1. tetragonal Fe4Rh5Ir4 (space group I4/m): r²SCAN Fe–Rh nearest-neighbor distance 2.59 Å, Rh–Ir nearest-neighbor distance 2.65 Å